{"compound": "a-SiO2 terminated by OH at an areal density of 4.1 nm⁻²", "system": "band of the bend of CH bonded to two C and Hf (mixed with the C-C stretch of CH bonded to two C and Hf; the highest in wavenumber of 6 such; 2 modes per cell) at the reacting site after the step O-H* + (O)2Hf(C5H5)(NMe2)* → (O)3Hf(C5H5)* + HNMe2 (earlier: HfCp(NMe2)3 binds at O-H and loses NMe2 as HNMe2, then the grafted group loses NMe2 as HNMe2 to another O-H), 1.5 nm² supercell", "method": "r²SCAN+rVV10", "remark": "such values missed their lab check in r2SCAN+rVV10; one small patch, and a learned potential made the glass; the product may have lower forms", "mean harmonic wavenumber weighted by IR intensity [1/cm]": 1465, "vibrational wavenumber in the harmonic approximation with hydrogen exchanged for deuterium [1/cm]": 1351}